Calculated properties

amorphous SiO2 with 4.1 × 10¹⁴ F atoms/cm², etch step (*O)2SiF2 + HF(g) → (*O)SiF3 + *OH (HF breaking the Si-O back bond; once the site has reacted with 1 HF), at the silicon atom that originally has 1.56 and 1.57 Å Si-F bonds and 1.60 and 1.60 Å Si-O bonds, losing the 1.60 Å bond, 1.45 nm² per cell
functional: HSE06-D3(BJ)//r2SCAN+rVV10 with a CCSD(T) cluster correction
remark: not checked against measurements; one patch of a glass that a learned potential made; one site of one small amorphous model; the surface is metastable, as it has a lower form
adsorption energy before reaction (negative if bound): -0.31 eV
reaction energy (from the separated reactants to the product): -0.34 eV